When a freestanding sheet of PtV$_2$Te$_6$ (space group C2/m, #12) (layer number N = 1) is calculated with r2SCAN+D3(BJ), the average nearest-neighbour interatomic distance is 2.675 Å, the thickness d from the bottommost to the topmost atom is 3.698 Å, the a is 3.681 Å and the lattice parameter b is 19.68 Å.

We ran SevenNet-l3i5 (machine-learned potential) on Cu$_4$Zn$_5$ (space group I4/mmm, #139) (remark: doubtful: it relaxed to a cell whose proportions differ from the given one's by over 8%) and found that its second-order elastic constant C$_{44}$ is 24.76 GPa, its Poisson's ratio ν$_H$ in the Hill approximation is 0.418, its polycrystalline longitudinal sound velocity is 4.179 km s⁻¹, its v$_t$ (polycrystal) is 1.570 km s⁻¹ and its Debye temperature from elastic constants is 224.7 K.